## tantalum(IV) telluride (TaTe2), freestanding sheet
LDA results
density of states within about 0.2 eV of the Fermi level: 1.019 states/eV per atom

## monoclinic Mg3Be3Zn2S8 (space group C2/m), P = 8 GPa
HSE06@PBE results
calculated smallest direct gap: 2.397 eV

## WZ aluminium arsenide
PBE results
energy relative to the zinc blende structure: 6.60 meV/atom

## hexagonal ZnSnTe2 (space group P-6m2)
rev-vdW-DF2 results
volume: 38.0 Å³ per atom

## monoclinic Sc5Y2N7 (space group C2/m)
PBEsol results
energy of formation: -1.99 eV per atom

## Ge2CO2, freestanding sheet, +1.5% in-plane biaxial strain
PBE+D3(BJ) results
electron affinity: 5.86 eV

## trigonal RuIr2 (space group P-3m1)
AM05 results
density of states within about 0.2 eV of the Fermi level: 0.919 states/eV per atom
mean Fermi velocity: 6.296 10⁵ m/s

## CaHBr (space group P4/nmm), +2% biaxial strain in the (001) plane, other dimensions held
PBE+D3(BJ) results
remark: without LO-TO splitting
top optical phonon: 994 cm⁻¹

## trigonal Mg2HgZn3S6 (space group P3m1)
r²SCAN results
lattice constant a: 3.923 Å
lattice constant c: 19.42 Å
density: 4.091 g/cm³
mean distance to the nearest neighbour: 2.378 Å

## KBBF (KBe2BO3F2) (space group R32), -1.5% biaxial strain in the (0001) plane
PBE results
static permittivity: 5.4

## tetragonal barium metatitanate
HSEsol results
calculated smallest direct gap: 3.758 eV
experiment: smallest direct gap = 3.05 eV (298 K, optical absorption)

## rhombohedral SrHfCO (space group R3m), -2.4% biaxial strain in (0001), no Poisson relaxation
PBEsol results
energy relative to the unstrained cell: 18.79 meV/atom
mean in-plane stress, positive in tension: -8.967 GPa